## tetragonal silver copper aluminum selenide AgCuAl2Se4 (I-4), pressure: 4 GPa
DFT-HSE06 results
computed smallest valence-to-conduction band gap at the same k-point: 2.450 eV

## monoclinic TeBr3 (Cm), pressure: 0.5 GPa
rVV10 results
computed smallest valence-to-conduction band gap at the same k-point: 1.836 eV